We ran r2SCAN+rVV10 on the reaction [C4H12NSi]* + Ru(acac)2(CO)2 → [C4H12NSi]Ru(acac)2(CO)* + CO (Ru(acac)2(CO)2 = bis(acetylacetonato)dicarbonylruthenium) at a full inhibitor layer of bis(dimethylamino)dimethylsilane (bound by SiMe2(NMe2)2 + H* → SiC4H12N* + C2H7N; 0.7 per nm²) on methylated amorphous SiO<sub>2</sub> with 2.8 Si-CH<sub>3</sub>/nm² and 1.4 OH/nm² (model of SiOCH) (A = 1.45 nm² per cell) (remark: one patch of a glass that a learned potential made; the slab may have a lower form) and found that its Bader charge of the reacting N atom at the transition state is -1.40 e, its Bader charge of the reacting Ru atom at the transition state is 1.35 e and its Bader charge of the reacting C atom at the transition state is 1.15 e.
When the reaction N-H* + SiMe3(OMe) → N-SiMe3* + MeOH (first ligand exchange) on β-Si<sub>3</sub>N<sub>4</sub> (0001) surface with NH<sub>2</sub> and NH densities of 6.0 and 6.0 nm⁻², respectively (A = 1.50 nm² per surface cell) is calculated with r2SCAN+rVV10, the Bader charge of the reacting N atom at the transition state is -1.78 e, the Bader charge of the reacting H atom at the transition state is 0.47 e, the Bader charge of the reacting Si atom at the transition state is 2.98 e and the Bader charge of the reacting O atom at the transition state is -1.25 e.